First-principles data

crystal, symmetry, case, theory, remark, result
TaSi3CGe3, No. 25, -, AM05, -, average DOS within approximately ±0.2 eV of the Fermi level 0.262 states/eV per atom
Ni2GeSi, P21/m, -1% uniaxial strain along [010], SevenNet-0 (machine-learned potential), -, E_strain 0.134 meV/atom; uniaxial stress σ (positive in tension) -0.346 GPa
YMgKN2, No. 115, at 4 GPa, DFT (LDA), -, volume 19 Å³ per atom
ordered Mg0.2Zn0.8O, No. 119, under biaxial strain of +1% in the (110) plane, MACE-MPA-0 (machine-learned potential), -, E_strain 0.812 meV/atom; average of the two in-plane principal stresses (tension taken as positive) 1.036 GPa
ordered Cs0.5Rb0.5Br4, No. 7, -, DFT (LDA), -, E_f -1.2 eV per atom
PtSnS4, -, ultrathin sheet, HSEsol, -, EA 4.6 eV
MgIr2O4, Fd-3m, -, DFT (PBEsol), -, volume 12 Å³ per atom
B7N6P, No. 119, under biaxial strain of +2.25% in the (001) plane, DFT (LDA), -, calculated energy gap 0.7 eV
PbGeTi2O6, No. 123, -, DFT (LDA), doubtful, electron effective mass 0.63 m_e
Al2RhIr, No. 123, under biaxial strain of -1% in the (001) plane, DFT (PBEsol), without LO-TO splitting, highest phonon wavenumber at q = 0 (without LO–TO splitting) 432 cm⁻¹
ordered NbAs0.25P0.75, No. 25, -, DFT (r2SCAN), -, maximum distance from Nb to its first-shell neighbors 2.617 Å
zinc-blende boron phosphide, No. 216, -1.5% [111] uniaxial strain, DFT (PBE), -, lowest zone-centre optic mode frequency (negative when imaginary) 803.4 cm⁻¹